methylated amorphous SiO2 (a model of SiOCH), with 2.8 Si-CH3 and 1.4 OH per nm², tricarbonyl(trimethylenemethane)ruthenium adsorbed on a full inhibitor layer of butylphosphonic acid (bound by BuPO3H2 + OH* → PC4H10O3* + H2O; 0.7 per nm²), 1.45 nm² cell
functional: rev-vdW-DF2//r2SCAN+rVV10
remark: not checked against measurements; one patch of a glass that a learned potential made; the slab may have a lower form
molecular adsorption energy (negative if bound): -0.51 eV